DFT results

| Formula | Space group | Method | Result |
|---|---|---|---|
| ordered TiSi$_{0.75}$Ge$_{0.25}$ | Fmmm, no. 69 | r2SCAN | a-axis lattice constant 7.289 angstrom; b-axis length 7.584 angstrom; unit-cell edge length c 8.593 angstrom; D$_{calc}$ 4.871 g/cm3; average nearest-neighbor distance 2.630 angstrom; shortest Ge–neighbor distance in the first coordination shell 2.630 angstrom |
| Ta$_2$Ir | I4/mcm, no. 140 | PBE | frequency of the lowest Γ-point optical mode (negative values denote imaginary frequencies) 87.26 cm-1 |